Simulation summary

Calculations on an In atom (bonded to 6 O at 2.17 to 2.38 Å) in amorphous In-Ga-Zn oxide (In:Ga:Zn = 2:1:3) (defect-free, quenched sample 2) with LAK on r2SCAN geometries (remark: such values missed their lab check, which had only other elements; a learned potential made the glass) yield a C_Q (e²qQ/h) of ¹¹⁵In of 131 MHz.
With PBEsol ΔSCF on r2SCAN+rVV10 geometries, we obtain for a surface Ir atom (bonded to 9 Ir, and to Co of the adsorbate; 1.2 Å below the adsorbate-free surface's top heavy atom; one of 2 alike) beside intact adsorbed CoCp(CO)2 on (111) surface of iridium with 25% of its fcc hollows occupied by oxygen in a 2×2 superstructure (surface concentration Γ = 0.98 nm⁻²) (remark: its lab check passed, but had no case like this; partly dissociated, with a bond stretched by over 18%; at best metastable, as a reacted form is lower; a bond of the surface opens) an Ir 4f7/2 core-level binding energy relative to E_F (calibrated against one experimental peak) of 60.51 eV and an Ir 4f7/2 binding energy shift relative to the substrate peak of -0.29 eV.
Calculations on a free pair of neutral technetium atoms (lowest-energy electronic solution found, vs. two non-interacting atoms) with scalar-relativistic CCSD(T) (remark: not checked against measurements) yield an interaction energy at a separation of 0.45 Å of 3685.1 eV, an interaction energy at a separation of 0.5 Å of 2670.4 eV, an interaction energy at a separation of 0.6 Å of 1514.8 eV, an interaction energy at a separation of 0.7 Å of 898.5 eV, an interaction energy at a separation of 0.8 Å of 526.7 eV and an interaction energy at a separation of 0.9 Å of 305.8 eV.
Calculations on θ-CuAl₂(001) slab with Al termination and a N(CH₃)₃ adsorbate layer (simulation cell of 1.46 nm² in the surface plane) with optB88-vdW//rev-vdW-DF2 (remark: not checked against measurements) yield a mean energy of adsorption per adsorbed species at 0.7 nm⁻² (more negative = stronger binding, zero = unbound) of -1.04 eV, a mean energy of adsorption per adsorbed species at 1.4 nm⁻² (more negative = stronger binding, zero = unbound) of -0.99 eV, a mean energy of adsorption per adsorbed species at 2.1 nm⁻² (more negative = stronger binding, zero = unbound) of -0.96 eV and a mean energy of adsorption per adsorbed species at 2.7 nm⁻² (more negative = stronger binding, zero = unbound) of -0.93 eV.
Calculations on Pd-terminated Fe2P-type Pd2Si(10-10) with a flat, clean surface (cut with its top layer 0.34 Å above the next (Si) layer, primitive surface cell) with PBEsol + Boltzmann transport (remark: the same calculation in r2SCAN missed its lab check on pure metals) yield a diffusivity of surface scattering, 1 - p (0 if perfectly specular) of 0.352, a resistivity increase due to surface scattering times film thickness, per surface, for thick films, averaged over the direction of current flow of 10.94 μΩ cm nm, a surface-scattering contribution to the resistivity–thickness product per surface, thick-film limit, current along [0001] of 5.97 μΩ cm nm, a surface-scattering contribution to the resistivity–thickness product per surface, thick-film limit, current along [12̄10] of 15.87 μΩ cm nm, a degree of diffuse electron scattering 1 - p without relaxation (0 when purely specular) of 0.335 and a Δρ·d per surface, thick-film limit, p = 0 of 31.06 μΩ cm nm.
Calculations on gaseous VCl3(NMe2) (name: trichloro(dimethylamido)vanadium) with PBE0-D3(BJ)//ωB97X-D3(BJ) (remark: not checked against measurements) yield a vertical ionization potential of 8.58 eV, an EA_vert of 2.30 eV, an AEA of 2.83 eV and an E(neutral) − E(anion) at the anion's equilibrium geometry of 3.23 eV.
With DFT-LDA, we obtain for a 3-layer stack of GaS in AbbA CaaC AccA stacking (sites lettered from the bottom, anions in capitals) (remark: not checked against measurements) a mean electrostatic potential at the atomic positions in layer 2 referenced to that in layer 1 (bottom layer counted first) of 30.1 mV and a mean electrostatic potential at the atomic positions in layer 3 referenced to that in layer 2 (bottom layer counted first) of -5.9 mV.
With r2SCAN+rVV10, we obtain for the reaction O-H* + Hf(NMe2)4 → O-Hf(NMe2)3* + HNMe2 (Hf(NMe2)4 = tetrakis(dimethylamido)hafnium) on amorphous TiO₂ with 4.1 OH/nm² (lateral cell area: 1.46 nm²) (remark: one patch of a glass that a learned potential made) a d_TS(H–N) of the bond formed in the reaction of 1.80 Å, a d_TS(Hf–O) of the bond formed in the reaction of 2.43 Å, a d_TS(O–H) of the bond cleaved in the reaction of 1.00 Å, a d_TS(Hf–N) of the bond cleaved in the reaction of 2.12 Å, a minimum possible magnitude of the transition state's imaginary frequency of 60 1/cm and a ZPE(TS) − ZPE(separated reactants) of 0.12 eV.